Computed values

At the r2SCAN level, V_O + 1H defect complex in low-density a-InGaZnO₄, ρ = 5.53 g cm⁻³ (charge +1, H coordinated by Ga at 1.63 Å and Zn at 1.77 Å, nearest-neighbour O of H at 2.59 Å) (remark: a learned potential made the glass; this method's wavenumbers just missed their lab check) shows a highest harmonic wavenumber of H of 1738 cm-1 and a Bader charge on H of -0.47 e.